Calculated properties

With r2SCAN, we obtain for Ba2RhPd3Sb4 [P-4m2] a free-carrier plasma energy without interband screening of 4.02 eV, a smallest principal value of unscreened ħω_p of 1.33 eV, a lowest plasmon frequency of 12.23 eV, a −Re(ε)/Im(ε) at a wavelength of 633 nm of 0.38, an absorptance averaged over the solar spectrum in the opaque limit of 44 % and a VLT (10 nm film) of 50 %.